DFT results

When WMo (R3) is calculated with HSE03, the mean density of states in a window of roughly ±0.4 eV centred on EF is 0.389 states/eV per atom. We ran r²SCAN on RuNi3Pt2 (Amm2) and found that its mean density of states in a window of roughly ±0.4 eV centred on EF is 1.121 states/eV per atom, its degree of spin polarisation around EF is -37.31 % and its maximum local spin moment is 1.128 μB. We ran BEEF-vdW on neutral antisite Ga on the Pd sublattice in PdGa5 (I4/mcm, no. 140) (24-atom supercell) (remark: doubtful) and found that its mean density of states in a window of roughly ±0.4 eV centred on EF is 0.291 states/eV per atom. When a Zn-on-Si substitution in ZrNi2Si2 (I4/mmm, no. 139) (on 1 of 10 sublattice sites) is calculated with HSE03, the mean density of states in a window of roughly ±0.4 eV centred on EF is 0.466 states/eV per atom. When ordered Nb3Mo0.75W0.25 (I4/mmm, no. 139) is calculated with GGA-PBEsol, the mean density of states in a window of roughly ±0.4 eV centred on EF is 1.090 states/eV per atom and the ΔH_mix relative to Nb3Mo (P4/mmm) and Nb3W (P4/mmm) is -0.303 meV/atom. When In substituting for Al (8-fold site) in RuRh2Al3 (P4/mmm) (1 in 12) is calculated with GAM, the mean density of states in a window of roughly ±0.4 eV centred on EF is 0.348 states/eV per atom. When ZrNbSn2S8 (Pm, no. 6) is calculated with rVV10, the mean density of states in a window of roughly ±0.4 eV centred on EF is 0.231 states/eV per atom. When a neutral Ag-on-Mg antisite in Mg2Sc2Ag3Zn (P-4m2) (32-atom cell) is calculated with SG4, the mean density of states in a window of roughly ±0.4 eV centred on EF is 0.597 states/eV per atom. When In substituting for Sb in Pt6CuSb (Fm-3m) (1 in 4) is calculated with GGA-PBEsol, the mean density of states in a window of roughly ±0.4 eV centred on EF is 0.779 states/eV per atom. We ran LDA on an Ag-on-Pd substitution (12-fold site) in Pd5Al2 (C2/c, no. 15) (on 1 of 20 sublattice sites) and found that its mean density of states in a window of roughly ±0.4 eV centred on EF is 0.350 states/eV per atom. We ran r²SCAN on a Pt-on-Pd substitution (site 1 of 2) in RhPd3 (I4/mmm, no. 139) (on 1 of 24 sublattice sites) (remark: doubtful) and found that its mean density of states in a window of roughly ±0.4 eV centred on EF is 1.161 states/eV per atom, its M_tot per cell is 19.8 μB and its maximum local spin moment is 1.325 μB. We ran MS0 on a neutral Y vacancy (site 1 of 2) in Y3Au7Ga4 (P-1, no. 2) (28-atom supercell) and found that its mean density of states in a window of roughly ±0.4 eV centred on EF is 0.426 states/eV per atom. We ran GGA-PBEsol on V2Te3 (R-3c) and found that its mean density of states in a window of roughly ±0.4 eV centred on EF is 0.753 states/eV per atom and its maximum local spin moment is 1.507 μB. When KCo2Se2 (I4/mmm, no. 139) is calculated with r²SCAN (remark: doubtful: it relaxed to a cell whose proportions differ from the given one's by over 8%), the mean density of states in a window of roughly ±0.4 eV centred on EF is 0.493 states/eV per atom, the degree of spin polarisation around EF is -56.30 %, the polycrystalline shear modulus in the Voigt-Reuss-Hill approximation is 23.32 GPa, the VRH Young's modulus is 59.08 GPa, the C11 is 93.70 GPa and the C12 is 18.08 GPa. We ran r²SCAN on a neutral Se vacancy (site 2 of 2) in Bi3AsSe2 (C2/c) (36-atom cell) (remark: doubtful: the cells may differ in a second way, such as a distortion that only some of them made, so their differences needn't come from the stated change) and found that its mean density of states in a window of roughly ±0.4 eV centred on EF is 0.269 states/eV per atom. When ScPtSn (P-62m, no. 189) is calculated with HSE, the mean density of states in a window of roughly ±0.4 eV centred on EF is 0.220 states/eV per atom.